Computed values

Ga4B2As5Sb (P3m1) was studied in SevenNet-0 (machine-learned potential), where its arithmetic mean of the Voigt and Reuss shear moduli equals 19.87 GPa, its polycrystalline Young's modulus (Hill) equals 54.20 GPa, its C$_{11}$ equals 94.64 GPa, its C$_{12}$ equals 44.32 GPa, its C$_{13}$ equals 48.15 GPa and its C$_{33}$ equals 135.9 GPa.
tetragonal Ru$_2$Sr$_3$O$_7$ (-2% biaxial strain in the (110) plane) was studied in r2SCAN meta-GGA, where its electronic DOS in a window of about ±0.4 eV centered on the Fermi energy equals 0.236 states/eV per atom, its spin polarisation near the Fermi level equals -80.33 %, its largest atomic spin magnetic moment equals 1.236 μB and its mean in-plane normal stress in the tension-positive convention equals -6.003 GPa.